Calculated properties

With DFT-PBEsol, we obtain for the (010) surface of La3In2Ga2 (C2/m) (10.4 Å film) a surface energy of 1.02 J/m².
With r²SCAN+D3(BJ)-ATM, we obtain for Pd$_{9}$TaCdMg (I4/mmm) (remark: doubtful: it includes the strain energy of another functional's geometry) an energy of mixing from Mg2TaPd9 and Cd2TaPd9 in the P4/mmm structure of 2.822 meV/atom.